crystal, system, method, net spin moment of the cell [μB], largest spin moment on one atom [μB]
wurtzite-stannite MnCu2GeS4, "neutral vacant Ge site (Va_Ge), 32-atom simulation cell", r2SCAN+rVV10, 16, 4.102